Calculated properties

| compound | space group | system | functional | remark | result |
|---|---|---|---|---|---|
| monoclinic HfO2 | P21/c | La on Hf's site next to Si on Hf's site, in its lowest form at each charge | HSE06 hybrid DFT | not checked against measurements | change in formation energy at a hydrostatic volume change of -1.5% (charge -1, Fermi level at the valence band top) 238 meV; change in formation energy at a hydrostatic volume change of +1.5% (charge -1, Fermi level at the valence band top) -234 meV; change in formation energy at -2% biaxial strain in the (001) plane (charge -1, Fermi level at the valence band top) 295 meV; change in formation energy at +2% biaxial strain in the (001) plane (charge -1, Fermi level at the valence band top) -399 meV; change in formation energy at -1% strain under uniaxial stress along [100] (charge -1, Fermi level at the valence band top) 159 meV; change in formation energy at +1% strain under uniaxial stress along [100] (charge -1, Fermi level at the valence band top) -169 meV |
| alpha-alumina | R$\bar{3}$c | zinc-copper pair (Zn$_{Al}$–Cu$_{i}$), ground-state configuration in each charge state | HSE06 hybrid DFT | the supercell may bias an open shell's anisotropy; not checked against measurements | change in formation energy at a hydrostatic volume change of -1.5% (charge +1, Fermi level at the valence band top) 373 meV; change in formation energy at a hydrostatic volume change of +1.5% (charge +1, Fermi level at the valence band top) -362 meV; change in formation energy at -2% biaxial strain in the (001) plane (charge +1, Fermi level at the valence band top) 526 meV; change in formation energy at +2% biaxial strain in the (001) plane (charge +1, Fermi level at the valence band top) -273 meV; change in formation energy at -1% strain under uniaxial stress along [100] in the most favourable orientation (charge +1, Fermi level at the valence band top) 70 meV; change in formation energy at +1% strain under uniaxial stress along [100] in the most favourable orientation (charge +1, Fermi level at the valence band top) -81 meV |
| hexagonal gallium nitride | - | iron-magnesium pair (Fe$_{Ga}$–Mg$_{Ga}$), ground-state configuration in each charge state | HSE06 hybrid DFT | not checked against measurements | change in formation energy at a hydrostatic volume change of -1.5% (charge -1, Fermi level at the valence band top) 74 meV; change in formation energy at a hydrostatic volume change of +1.5% (charge -1, Fermi level at the valence band top) -76 meV; change in formation energy at -2% biaxial strain in the (001) plane (charge -1, Fermi level at the valence band top) 108 meV; change in formation energy at +2% biaxial strain in the (001) plane (charge -1, Fermi level at the valence band top) -293 meV; change in formation energy at -1% strain under uniaxial stress along [100] in the most favourable orientation (charge -1, Fermi level at the valence band top) -18 meV; change in formation energy at +1% strain under uniaxial stress along [100] in the most favourable orientation (charge -1, Fermi level at the valence band top) -62 meV |
| 3C-silicon carbide | F$\bar{4}$3m | scandium incorporated on the silicon sublattice (Sc$_{Si}$), ground-state configuration in each charge state | HSE06 hybrid DFT | the spin is unsure; not checked against measurements | change in formation energy at a hydrostatic volume change of -1.5% (charge +1, Fermi level at the valence band top) 201 meV; change in formation energy at a hydrostatic volume change of +1.5% (charge +1, Fermi level at the valence band top) -198 meV; change in formation energy at +1% strain under uniaxial stress along [110] in the most favourable orientation (charge +1, Fermi level at the valence band top) -65 meV |